Computed values

| Formula | Symmetry | System | Method | Remark | Result |
|---|---|---|---|---|---|
| a-SiO2 with CH3 bonded to surface Si at 4.1 groups/nm² | - | O atom (in O2; bonded to O, and to Si of the surface) of reacted O3 (split into CH3O (with CH3 from the slab, with no bond to the surface) and O2 (on C and Si)), surface coverage 0.69 nm⁻² | r2SCAN ΔSCF on r2SCAN+rVV10 geometries | its lab check passed, but had no case like this; one small patch, and a learned potential made the glass; other products may be lower | O 1s binding energy (referenced to the vacuum level of the adsorbate-free surface, calibrated to one measured line) 538.08 eV; ΔBE(O 1s) vs. the substrate peak 0.75 eV; ΔBE_initial(O 1s) vs. substrate peak 0.97 eV; final-state contribution to the O 1s core-level shift relative to the substrate peak -0.22 eV |
| amorphous ternary oxide containing indium and zinc in a mole ratio of 1 to 1 | - | In atom (bonded to 6 O; 2.80 Å from the defect) at interstitial H (charge -1; as H on metal; nearest metals In at 1.8 Å, Zn at 1.9 Å, In at 2.5 Å, In at 2.8 Å and Zn at 2.8 Å) | r2SCAN | such values missed their lab check, which had only other elements; a learned potential made the glass; usually not the lowest form at this charge | ¹¹⁵In nuclear quadrupole coupling constant (C_Q) 159 MHz; EFG tensor asymmetry 0.75 |
| alpha-alumina | - | interstitial potassium atom (K_i) | HSE06 | - | closest potassium–oxygen distance, charge state +1 2.17 angstrom; closest potassium–oxygen distance, charge state 0 2.22 angstrom |
| Ti in place of one Si atom 4.2 Å below the Ru/Si-terminated CsCl-type RuSi(110) surface | - | - | rev-vdW-DF2 | this method missed its lab check on pure metals | substitution energy E_sub (Ti on the Si site, elemental solid reference states) -0.99 eV |
| one added water molecule (whole or as two hydroxyls) in amorphous In-Zn oxide (In:Zn = 1:3) | - | at a site beside a void where it rests at charge 0 as two hydroxyls, with O bonded to Zn at 2.00 Å, Zn at 2.20 Å, In at 2.30 Å, and O bonded to Zn at 2.04 Å, Zn at 2.15 Å, Zn at 2.19 Å | HSE06 | a learned potential made the glass; not checked against measurements, and a related check on crystals missed; one site in one model; includes a lasting rearrangement of the glass | relative energy of the two-OH form (intact molecule taken as zero) -0.09 eV |
| transition state of the gas-phase reaction MoOCl4 + Si(NH2)(OSiH3)3 → Mo(OSi(OSiH3)3)(NH2)Cl4 | - | singlet path; second reactant: a molecular model of an amino group on oxide; surface modeled: silicon oxynitride | ωB97X-V | - | breaking silicon–nitrogen bond distance 2.20 angstrom; MBO(Si–N) for the breaking bond 0.45; bond-forming Mo···N distance 2.08 angstrom; Mayer bond order (MBO) of the Mo–N bond being formed 0.91; bond-forming Si···O distance 1.76 angstrom; Mayer bond order (MBO) of the Si–O bond being formed 0.75 |
| amorphous ternary oxide containing gallium and zinc in a mole ratio of 1 to 1 | - | Zn atom (neighbours O at 1.98, 2.01, 2.08 and 2.14 Å; nearest metal Ga at 2.91 Å; 2.14 Å from the defect) at an O vacancy (charge +1; the missing O was bonded to 2 Ga and 1 Zn; nearest metals Ga at 1.8 Å, Zn at 2.1 Å, Ga at 2.6 Å, Zn at 3.2 Å and Ga at 3.5 Å) | HSE06 on r2SCAN geometries | not checked against measurements; a learned potential made the glass; the isotropic part lacks core polarization; this form is never the stable one in HSE06 | A_iso(⁶⁷Zn) 55.6 MHz; ⁶⁷Zn hyperfine coupling A_xx (smallest-magnitude principal value) 51.0 MHz; ⁶⁷Zn hyperfine coupling A_yy (intermediate-magnitude principal value) 53.0 MHz; principal value of A(⁶⁷Zn) with the largest magnitude 62.9 MHz |
| a 4-atom Mn cluster on monolayer WS2 | - | lowest form found, unreacted with the surface | PBEsol | the same calculation in r2SCAN+rVV10 missed its lab check; rests on an intact structure that is metastable against reacting with the surface | E_2 + E_2 − E_N (adsorbed clusters, N the total number of atoms) 1.72 eV |
| diamond (carbon) | - | nitrogen-nitrogen pair (N_C–N_C), ground-state structure at each charge state q | HSE06 | - | (0/1+) charge transition level above the VBM 1.25 eV; rate of change with pressure of E_T − E_V for the (+1/0) level 3 meV/GPa; pressure coefficient of the depth of the (+1/0) charge transition level below the conduction band edge 2 meV/GPa |
| beta-Si3N4 | P63/m | P on Si's site next to interstitial O, charge -1, Cs symmetry, atom: the defect's O, with 1 P, 9 N and 2 Si as neighbours | r2SCAN | - | on-site force constant along the stiffest axis (all other atoms fixed) 56.1 eV/Å²; self-force constant along the middle principal axis with the rest of the lattice frozen 10.5 eV/Å²; minimum principal value of the onsite force-constant tensor Φ_ii (all other atoms clamped) 5.29 eV/Å² |
| gaseous SeO2Cl | - | name: chlorodioxoselenium | ωB97M-V//ωB97X-D3(BJ) | - | O 2p character of the excess-electron orbital in the relaxed anion 52 %; Cl 3p character of the excess-electron orbital in the relaxed anion 26 %; Se 4p character of the excess-electron orbital in the relaxed anion 9 %; Se 4s character of the excess-electron orbital in the relaxed anion 9 %; r_rms of the extra electron's orbital in the relaxed anion 1.9 angstrom |
| a regular O atom near the interface of amorphous SiO2 on β-Ga2O3(-201) | - | 1.2 Å into the β-Ga2O3 from interface 2, total charge +1, reaction: O-H → H on another O, sought towards the channel's middle | r2SCAN | one path at one site in one model; only H's modes are counted; not checked against measurements | ZPE correction to the forward barrier (H) -0.140 eV; zero-point energy of the transition state minus that of the reactant state, with deuterium -0.099 eV; ΔZPE of the reverse barrier with hydrogen -0.137 eV; zero-point correction to the reverse barrier with deuterium -0.097 eV; ZPE correction to the reaction energy (H) -0.003 eV; ΔE_ZPE (reaction, D) -0.002 eV |
| clean (111) surface of copper | - | reaction Hf(OiPr)4 → C12H27HfO4* + H* (by C-H scission; Hf(OiPr)4 = tetraisopropoxohafnium), in-plane cell area 1.48 nm² | optB88-vdW//r2SCAN+rVV10 | r2SCAN+rVV10 missed its lab check on barriers | E_a from the adsorbed state 1.01 eV; TS energy relative to separated reactants -0.69 eV |
| amorphous ternary oxide containing indium and zinc in a mole ratio of 5 to 1 | - | Zn atom (neighbours O at 1.95, 2.01, 2.07 and 2.13 Å; nearest metal Zn at 3.26 Å), pristine structure from quench run 1 | HSE06 ΔSCF on r2SCAN geometries | not checked against measurements; a learned potential made the glass | Zn 2p core-level shift (CLS) from the mean Zn binding energy in the pristine film 0.20 eV |
| amorphous HfO2 with 6.7×10¹⁴ OH/cm² | - | reaction O-H* + Ru(C6H6)(chd) → O-Ru(chd)(C6H6·H)* (Ru(C6H6)(chd) = (benzene)(1,3-cyclohexadiene)ruthenium), 1.19 nm² surface unit cell, gas-phase pressure of 10 Pa | transition-state theory on r2SCAN+rVV10 | this method missed its lab check on sticking probabilities; a lower path may exist; one patch of a glass that a learned potential made; the product can fall back, so it assumes a further step that takes 1 s; with estimated vibrations | log10(net TOF / s⁻¹) at 150 °C, without competing reactions -13.4; log10(net TOF / s⁻¹) at 250 °C, without competing reactions -13.5; log10(net TOF / s⁻¹) at 350 °C, without competing reactions -13.7; log10(net TOF / s⁻¹) at 450 °C, without competing reactions -13.9 |
| a free-standing (211) film of 5 cation layers cut from antipolar orthorhombic (Pbca) ZrO2 | - | indexed on a 10.1 × 5.3 × 5.1 Å cell, bare | LDA on r2SCAN+rVV10 geometries | not checked against measurements | surface energy γ (mean of both faces) 1.43 J/m2; energy with respect to the bulk monoclinic (P21/c) phase 434.1 meV per cation; energy of the parent bulk crystal relative to the bulk monoclinic (P21/c) phase 26.4 meV per cation; vacuum-level difference ΔE_vac between the two sides (absolute value) 0.00 eV |
| HF-induced Si-Br cleavage in SiH2(SiH3)-Br (halogen-etched Si cluster model, aqueous) | - | extra explicit waters: 3, etchant: 1 M, mechanism: associative | DLPNO-CCSD(T)/CBS//B3LYP-D4 plus ωB97M-V/SMD solvation | this method missed its lab check; no saddle was found, so a constrained structure stands in for it | Gibbs energy at 25 °C of the second transition state, where the silicon–bromine bond breaks, referenced to infinitely separated reactants 39.1 kJ mol⁻¹ |
| [Ru(C6H4O2)(OH)(H2O)3] in aqueous solution | - | octahedral, doublet, ligand bound by 2 phenolic O; ligand, in any protonation state: catecholate | B3LYP-D4/C-PCM with 12 explicit outer waters | - | mean bond length from Ru to the ligand's phenolic O 2.018 Å; mean Ru–O(hydroxido) bond length 1.984 angstrom; average ruthenium–water bond length 2.124 angstrom; number of solute–outer water hydrogen bonds with the solute as donor 6; number of solute–outer water hydrogen bonds with the solute as acceptor 6 |
| ordered Hf0.5Zr0.5O2 | Pc | interstitial iron atom (Fe_i), atomically ordered alloy, minimum-energy site along the migration pathway | r2SCAN | a rival form or path lies close; not checked against measurements | relaxation volume ΔV_rel of the +3 charge state, Fermi energy at the valence band edge 16.1 Å3; relaxation volume (charge state +3, electron reservoir at the CBM) 22.3 Å3 |
| amorphous InGaZnO4 | - | O atom (bonded to 2 Ga and 1 Zn; 2.48 Å from the defect) at interstitial H (charge -1; as a hydroxyl; nearest metals Ga at 2.3 Å, In at 2.4 Å, Ga at 2.4 Å, Ga at 2.6 Å and In at 3.0 Å) | r2SCAN | not checked against measurements; a learned potential made the glass; metals trap two of the electrons, and in HSE06 such forms are almost never as stable as charge +1; includes a lasting rearrangement of the glass; without the cell's charged background, about 0.2 eV higher per unit of positive charge; with the core hole its sign may differ | initial-state ΔBE(O 1s) vs. the O mean in the defect-free film -0.40 eV; initial-state ΔBE(O 1s) vs. the same atom without the defect -0.18 eV |
| AlCl3 adsorption complex on Si0.5Ge0.5(100)-(2x1) at an hydrogen coverage of one atom per dimer atom | - | molecular adsorption, coverage 0.82 nm⁻² | RPA+rSE@PBEsol//r2SCAN+rVV10 | not checked against measurements; one random arrangement of the alloy; counts from the monomer, though the vapour can be largely dimers | electronic adsorption energy ΔE_ads, exothermic negative -0.83 eV |
| gaseous c-C4F6 | - | name: hexafluorocyclobutene | ωB97M-V//ωB97X-D3(BJ) | not checked against measurements | first VDE of the corresponding monoanion 2.19 eV |
| AlN(10-10), with one NH2 on each top Al and one H on each top N | - | reaction N-H* + SiH2Cl2 → N-SiH2Cl* + HCl (first ligand exchange), 0.93 nm² cell | r2SCAN+rVV10 | - | zero-point energy correction to the adsorption energy before reaction 0.12 eV; ZPE correction to the reaction energy, separated reactants → separated products -0.05 eV |
| NH3 adsorbed on Si-terminated NiSi2(111) | - | - | optB88-vdW//rev-vdW-DF2 | the same calculation in rev-vdW-DF2 missed its lab check on binding energies | ΔG_ads (harmonic approximation, 200 °C, 10 Pa) 0.38 eV; ΔG_ads (harmonic approximation, 300 °C, 10 Pa) 0.60 eV; ΔG_ads (harmonic approximation, 400 °C, 10 Pa) 0.81 eV |